Computed values

Formula	Symmetry	System	Method	Ionization energy [eV]
H1 La1 S2	P2₁/m, monoclinic	(110) surface, 10.1 Å film	HSEsol	4.75
α-plumbic oxide	Pbcn, orthorhombic	(010) surface, 5.9 Å film	GAM	7.19